{"compound": "a-InGaZnO4 model prepared by cooling at 3 K/ps", "system": "O atom (bonded to 2 In and 1 Zn; 3.66 Å from the defect) at an O vacancy holding one H (charge -1; as H on metal; the missing O was bonded to 2 In and 1 Zn; nearest metals In at 1.8 Å, In at 1.8 Å, Zn at 2.0 Å, Ga at 3.0 Å and Ga at 3.4 Å)", "method": "r2SCAN meta-GGA", "remark": "such values missed their lab check; a learned potential made the glass; metals trap two of the electrons, and in HSE06 such forms are almost never as stable as charge +1", "NQCC C_Q for ¹⁷O [MHz]": 4.62, "quadrupolar asymmetry parameter η_Q": 0.84}
{"compound": "gaseous V(CF3)4", "method": "ωB97M-V//PBE0-D3(BJ)", "spin multiplicity of the ground state": 2}
{"compound": "amorphous In-Ga-Zn oxide (In:Ga:Zn = 1:4:1)", "system": "Ga atom (neighbours O at 1.85, 1.85 and 1.89 Å; nearest metal Ga at 2.96 Å; 1.71 Å from the defect) with the most spin in its sphere at an O vacancy (charge +1; the missing O was bonded to 1 In and 2 Ga; nearest metals Ga at 1.7 Å, Ga at 2.2 Å, In at 2.5 Å, Ga at 3.1 Å and Ga at 3.4 Å)", "method": "LAK on r2SCAN geometries", "remark": "a learned potential made the glass; this form is never the stable one in HSE06", "spin-up minus spin-down s-electron count in the atomic PAW sphere [electrons]": 0.133, "p-projected spin density integrated over the atomic PAW sphere [electrons]": 0.115, "d contribution to the atomic spin moment inside the PAW sphere [electrons]": 0.007}
{"compound": "(10-10)-oriented AlN whose outermost Al atoms each carry one NH2 and whose outermost N atoms each carry one H", "system": "C atom (in CH3Al; bonded to 3 H and Al) of the adsorbed product of the step N-H* + N-AlMe2* → (N)2AlMe* + CH4 (earlier: AlMe3 monomer binds at N-H and loses Me as CH4), at a coverage of 1.08/nm²", "method": "HSE06 ΔSCF on r2SCAN+rVV10 geometries", "remark": "not checked against measurements; the product may have lower forms", "C 1s core-level shift (CLS) referenced to C coordinated by 3 H and Al in the free AlMe3 molecule [eV]": -1.49}
{"compound": "H2PO4⁻-promoted Si–O bond hydrolysis of the SiO2 cluster model Si(OH)3-OSiH3 in water", "system": "3 additional explicit water molecules, 1 M etchant, associative mechanism", "method": "ωB97M-V/SMD//B3LYP-D4", "remark": "this method missed its lab check", "ΔG‡ component at 25 °C from the electronic energy in vacuum [kJ/mol]": -39.3, "continuum solvation contribution to ΔG‡ at 25 °C [kJ/mol]": 49.0, "ZPE part of the Gibbs barrier (25 °C) [kJ/mol]": -4.6, "thermal enthalpy term ΔH‡_therm of the Gibbs energy of activation at 25 °C [kJ/mol]": 0.6, "ΔG‡ − ΔH‡ at 25 °C (entropic term, −TΔS‡) [kJ/mol]": 51.5}
{"compound": "solid Ba(C14H23)2(thf) (C14H23 has SMILES CC(C)c1cc(C(C)C)c(C(C)C)[cH-]1)", "system": "C2/c molecular solid, 2 f.u. in each primitive cell, hypothetical packing borrowed from the analogous strontium compound", "method": "r2SCAN+rVV10//rev-vdW-DF2", "remark": "the same calculation in rev-vdW-DF2 missed its lab check on differences between like compounds", "ΔE_sub (static, no vibrations) [kJ/mol]": 191.1, "approximate solid-to-gas enthalpy change at 298 K (static energy change − 2RT) [kJ/mol]": 186.1}
{"compound": "reaction Ir(EtCp)* → Ir* + (EtCp)* on Ir(211)", "method": "harmonic transition-state theory on optB88-vdW//rev-vdW-DF2", "remark": "the same calculation in rev-vdW-DF2 missed its lab check on barriers; the saddle has no imaginary mode on a rigid slab; the barrier may be too low, as DFT didn't follow the whole path; a much lower path may exist", "base-10 logarithm of the forward reaction rate constant in s⁻¹ at 200 °C": -1.0, "base-10 logarithm of the forward reaction rate constant in s⁻¹ at 300 °C": 1.6, "base-10 logarithm of the forward reaction rate constant in s⁻¹ at 400 °C": 3.4, "log10 of the reverse rate constant in s⁻¹ at 300 °C, per site at unit coverages": 1.9}
{"compound": "the reaction SiCl4* → SiCl3* + Cl* on Ni/Si-terminated NiSi(111) precovered with 2.6 Si per nm²", "system": "1.16 nm² cell", "method": "harmonic transition-state theory on rev-vdW-DF2", "remark": "this method missed its lab check on clean surfaces' barriers; may be too fast, as any rise to the separated fragments isn't counted", "base-10 logarithm of the forward reaction rate constant in s⁻¹ at 200 °C": 5.7, "base-10 logarithm of the forward reaction rate constant in s⁻¹ at 300 °C": 6.8, "base-10 logarithm of the forward reaction rate constant in s⁻¹ at 400 °C": 7.6, "log10 of the reaction probability per incident gas molecule at 300 °C": -5.6}
{"compound": "H3PO4-aided aqueous reaction of water with the SiO2 model cluster Si(OSiH3)F2-OSiH3 that breaks the Si–O bond", "system": "3 additional explicit water molecules, 1 M etchant, associative mechanism", "method": "PBE0-D3(BJ)/SMD//B3LYP-D4", "remark": "this method missed its lab check", "activation free energy at 25 °C (largest rise from the reactants or any earlier minimum) [kJ/mol]": 55.8, "log₁₀(k_TST/s⁻¹) per bond (25 °C, [etchant] = 1 M)": 3.0}
{"compound": "reaction RuCp2* → Ru(Cp)* + (Cp)* on Ru(10-15) precovered with 1.8 (Cp) per nm²", "system": "slab area 1.69 × 10⁻¹⁴ cm² per cell", "method": "rev-vdW-DF2", "remark": "the barrier may be too high, as the path starts above the reactants' lowest state", "breaking Ru-C bond distance at the TS [Å]": 2.83, "magnitude of the TS imaginary frequency with the slab atoms held fixed [cm^-1]": 71, "net Bader charge on the adsorbate in the activated complex [e]": -0.78, "zero-point energy correction to the forward activation energy [eV]": -0.08}
{"compound": "monoclinic HfO2(010) between Pt(111) electrodes", "system": "Hf atom (bonded to 7 O at 2.00 to 2.27 Å; 5.2 Å into the monoclinic HfO2(010) from the electrode's outer plane) in a stack", "method": "r2SCAN ΔSCF", "remark": "atoms' shifts narrowly missed their lab check; one small model of the interface; the oxide's binding energies are probably too high", "Hf 4f chemical shift with respect to HfF4 vapour (solid's binding energy from the Fermi level, vapour's from the vacuum level) [eV]": -8.89}
{"compound": "gaseous SiHFClBr", "system": "name: bromochlorofluorosilane", "method": "CCSD(T)//ωB97X-D3(BJ)", "IE_v [eV]": 11.49, "adiabatic ionization energy [eV]": 11.06}
{"compound": "baddeleyite-type hafnia", "system": "interstitial lithium atom (Li_i), charge +1, C1 symmetry, atom: the defect's Li, with 5 O and 2 Hf as neighbours", "method": "r2SCAN meta-GGA", "maximum eigenvalue of the atom's 3×3 on-site Hessian block (all other atoms frozen) [eV/Å²]": 12.8, "second-largest eigenvalue of the single-atom Hessian (all other atoms frozen) [eV/Å²]": 6.62, "smallest eigenvalue of the on-site force-constant matrix with all other atoms held fixed [eV/Å²]": 1.61}
{"compound": "SiH3(NiPr2) on hydroxylated α-Al2O3(0001) with 15.3 bridging OH per nm²", "system": "adsorbed without dissociation, 0.73/nm²", "method": "ωB97M-V//r2SCAN+rVV10", "remark": "not checked against measurements", "E_ads (negative for stable adsorption) [eV]": -0.74}
{"compound": "amorphous SiO2 (densified)", "system": "one CO2 molecule, bottleneck of one cell, ring = 8 Si + 8 O, d(bottleneck center–nearest atom) = 2.11 Å in the unperturbed host, guest–host d_min = 2.43 Å for C···O", "method": "transition-state theory on r2SCAN+rVV10", "remark": "not checked against measurements; the glass is a bond-switching model; a lower path may be missing; uncertain by an order of magnitude or more; a real film may be far more permeable", "decimal logarithm of the permeability P (mol m⁻¹ s⁻¹ Pa⁻¹) of that simulation cell in the dilute-gas limit at 25 °C": -55.2, "decimal logarithm of the permeability P (mol m⁻¹ s⁻¹ Pa⁻¹) of that simulation cell in the dilute-gas limit at 200 °C": -40.9, "decimal logarithm of the permeability P (mol m⁻¹ s⁻¹ Pa⁻¹) of that simulation cell in the dilute-gas limit at 400 °C": -33.6, "decimal logarithm of the permeability P (mol m⁻¹ s⁻¹ Pa⁻¹) of that simulation cell in the dilute-gas limit at 900 °C": -26.1}
{"compound": "Pt(MeCp)(CH3)2 adsorbed on Pt(111)", "method": "r2SCAN+rVV10//rev-vdW-DF2", "remark": "the same calculation in rev-vdW-DF2 missed its lab check", "formation energy (reference species: Pt(s), CH4(g), H2(g)) [eV]": 6.41}